Computed values

Compound	Space group	System	Functional	Remark	Vertical transition energy for radiative electron capture, initial charge state +1 [eV]	Vertical photoionisation energy for electron release from charge state 0 [eV]
monoclinic hafnium oxide	P21/c	P_O center, 3-coordinate O site, mean O–Hf bond length 2.08 Å, spin-only moments 0 μB (charge +1) and 1 μB (charge 0)	HISS	it has rearranged away from the named sites; a lower electronic state was found; one charge is never the lowest (negative U); such values missed their lab check	0.31	4.65